cubic Sc₃TiN₄ (Pm3̄m) by DFT (PBEsol) → bulk modulus 234 GPa
orthorhombic La₂Au₄Ga₃Si (C222), Cu_Au (site 1 of 3), 1 in 12 by DFT (r2SCAN) → lattice constant a 6.295 Å, lattice constant b 6.300 Å, lattice constant c 10.28 Å, mean distance from the doped site to its 4 nearest neighbours 2.505 Å, change in volume per atom -0.940 %